DFT results

According to r2SCAN+rVV10, Hf4SnTe5 (space group C2/m) has a states at the Fermi level per eV per atom of its element (Hf 5d) of 0.71, a states at the Fermi level per eV per atom of its element (Sn 5s) of 0.006, a states at the Fermi level per eV per atom of its element (Sn 5p) of 0.090, a states at the Fermi level per eV per atom of its element (Te 5s) of 0.005 and a states at the Fermi level per eV per atom of its element (Te 5p) of 0.13.
According to r2SCAN+rVV10, CoTe2 (space group P63mc) has an energy of formation of -0.16 eV/atom. Experimentally, CoTe2 (Pnnm) has a formation enthalpy of -19.5 kcal/mol (measured at 603-723 K, corrected to 298 K with estimated heat capacity change, emf cell).
According to DFT-r2SCAN, La2NiGa8 (space group P4/mmm) has a states at the Fermi level of 0.40 per eV per atom.
According to DFT-r2SCAN, ScRu2Ga (space group P4/mmm) has a site moments (Ru) of 0.19 μB.